Calculated properties

Compound  Symmetry  Case  Theory  Remark  Result
D022 VNi3  I4/mmm, #139  cell and coordinates from the r²SCAN meta-GGA  LAK  -  a-axis ρ₀λ figure of merit in the constant-mean-free-path approximation 13.0 ×10⁻¹⁶ Ω m²; ρ₀λ product along c (constant mean free path approximation) 11.3 ×10⁻¹⁶ Ω m²; ρλ product (constant mean free path, from the direction-averaged conductivity) 12.4 ×10⁻¹⁶ Ω m²
AlMe3 adsorbed on α-quartz SiO2(10-10) with 7.6 vicinal silanols per nm²  -  molecular adsorption, coverage 0.76 nm⁻²  HSE06-D3//r²SCAN+rVV10  the same calculation in r2SCAN+rVV10 missed its lab check; counts from the monomer, though the vapour can be largely dimers  adsorption energy (negative if bound) -1.15 eV
the reaction CH3CH* + O* → CH2CH* + OH* on Ru(0001)  -  -  harmonic transition-state theory on r²SCAN+rVV10//rev-vdW-DF2  the same calculation in rev-vdW-DF2 missed its lab check on barriers  log10 of the forward rate coefficient in s⁻¹ per surface site at 200 °C, for unit coverages of the reactants -1.7; log10 of the forward rate coefficient in s⁻¹ per surface site at 300 °C, for unit coverages of the reactants 0.8; log10 of the forward rate coefficient in s⁻¹ per surface site at 400 °C, for unit coverages of the reactants 2.6; log10 of the backward rate constant in site⁻¹ s⁻¹ at 300 °C and unit coverages 4.4
D022 Al3Hf  -  cell and coordinates from the r²SCAN meta-GGA  r²SCAN + Boltzmann transport with a constant mean free path  not checked against measurements  three-axis-averaged transverse orbital Δρ/ρ(0) at Bℓ = 100 T nm (ℓ the mean free path) 0.59 %; three-axis-averaged transverse orbital Δρ/ρ(0) at Bℓ = 1000 T nm (ℓ the mean free path) 24 %; longitudinal orbital magnetoresistance Δρ/ρ at Bℓ = 100 T nm, averaged over three axes 0.26 %; longitudinal orbital magnetoresistance Δρ/ρ at Bℓ = 1000 T nm, averaged over three axes 9.2 %
gaseous WO(C2H5)F3  -  -  ωB97X-D3(BJ)  -  molecular dipole moment 2.52 D
B-substituted Al0.75Sc0.25N in the layered hexagonal phase, kept flat, with B at 8.33% cation-site occupancy  -  ε_xx = ε_yy = +2% referred to the wurtzite phase's (0001) plane, one SQS realization, Al32Sc12B4N48  r²SCAN+rVV10  -  volume per cation site 20.61 Å³; ratio of the c to the a lattice parameter 1.361; mean biaxial stress (tension positive) -4.6 GPa
interstitial H near the interface of SiO2 on Si0.75Ge0.25(001) strained to Si  -  0.9 Å into the Si0.75Ge0.25 from interface 2, bonded to 2 Si at charge +1, bonded to 1 Si at charge -1  r2SCAN  one site in one model; the same calculation in HSE06 missed its lab check  defect effective U parameter centered on charge state 0 -0.24 eV
complexation of aqueous WO(C6H4O2)(OH)2(H2O) by C6H6O2 to form WO(C6H4O2)(C6H5O2)(OH) plus 2 H2O  -  ligand, in any protonation state: catecholate  ωB97M-V/SMD//B3LYP-D4 with no outer waters  not checked against measurements, and ωB97M-V/SMD's mean absolute error on binding constants is 8.1 log units  log K_eq at 25 °C 0.3; Δ_rG° at 25 °C -1.5 kJ/mol